Simulation summary

HSE06-D3(BJ)//r2SCAN+rVV10 predicts that a neutral Be atom on Ga's site in β phase of the clean GaAs(001)-c(4×4) surface (surface supercell of 1.28 nm²) (remark: r2SCAN+rVV10 missed its lab check) has a segregation energy from the ninth atomic layer to the third atomic layer (negative if favourable) of -0.34 eV.
HSE06-D3(BJ)//r2SCAN+rVV10 predicts that a neutral Sn atom on Ga's site in β phase of the clean GaAs(001)-c(4×4) surface (surface supercell of 1.28 nm²) (remark: r2SCAN+rVV10 missed its lab check; its electronic state is in doubt) has a segregation energy from the ninth atomic layer to the third atomic layer (negative if favourable) of -0.77 eV, a segregation energy from the ninth atomic layer to the fifth atomic layer (negative if favourable) of -0.37 eV and a segregation energy from the ninth atomic layer to the seventh atomic layer (negative if favourable) of -0.18 eV.